Computed values

Compound; Symmetry; System; Theory; Remark; Result; observed
Zr30In4BCBi18; P31m; -; r²SCAN; with spin-orbit coupling; energy above competing phases 27 meV/atom; -
CdNiHf2O7; Cmcm; -; r²SCAN; -; volume 10.9 Å³ per atom; -
Cs15O4Te3; P63/mmc; -; r2SCAN+rVV10; -; "density 3.95 g/cm³; energy above competing phases 68 meV/atom; cohesive energy 2.53 eV/atom; states at Fermi level 0.12 per eV per atom"; -
HgBeTe2; I-42d; -; r2SCAN+rVV10; -; magnetic moment 0.00 μB per atom; -
Cs2NaYI6; P21/c; -; r²SCAN; -; "density 4.13 g/cm³; energy above competing phases -3 meV/atom; cohesive energy 3.11 eV/atom"; -
MgCrO4; I-4; -; r2SCAN0; -; formation energy -1.89 eV per atom; MgCrO4 (phase not stated): formation enthalpy -321.1 kcal/mol, or -2.321 eV/atom (298 K)
KScZr2N4; R-3m; -; GGA-PBEsol; -; "density 5.07 g/cm³; energy above competing phases -12 meV/atom"; -
Sc4NiSb4; P-43m; -; r²SCAN; -; bulk modulus 79 GPa; -
CsHfReN4; P-3; -; r2SCAN+rVV10; -; magnetic moment 0.00 μB per atom; -
CsPt3Ga4 (001) surface; P4/mmm; -; r²SCAN; -; work function 1.52 eV; -
AlB2-type YB2; -; isolated La impurity; r²SCAN; -; "heat of solution of La on Y's site 1.71 eV; heat of solution of La on Y's site at saturation 1.71 eV; change of volume by one atom of La on Y's site 6.7 Å³; binding energy of La on Y's site with a vacancy 0.55 eV"; -
Ni6Hg2Cd2Zn3Al2; Cmmm; -; r²SCAN; -; formation energy -0.27 eV per atom; -
Hf9Hg5C8; P-3m1; -; r²SCAN; -; formation energy -0.82 eV per atom; -
Cs4VMo3(SO4)8; P-3; -; r2SCAN+U; -; "density 3.59 g/cm³; energy above competing phases 1 meV/atom"; -
Cu3POSe3 (010) surface; Cm; -; r²SCAN; -; surface energy 0.42 J/m²; -
TaVMo2B4; Pm; -; r²SCAN; -; magnetic moment 0.00 μB per atom; -